DFT results

the second transition state of attack by aqueous HF with H₃O⁺ on the GeO₂ model cluster Ge(OGeH₃)₂(OH)-OGeH₃ (Ge–O cleavage pathway) (3 further explicit waters, etchant at 1 mol/L, its parts already together, associative path; at this point: Ge-O breaks) was studied in B3LYP-D4/C-PCM, where its Ge(central)–O(leaving) bond length equals 2.556 angstrom and its imaginary-mode frequency νi (magnitude) equals 49 cm^-1.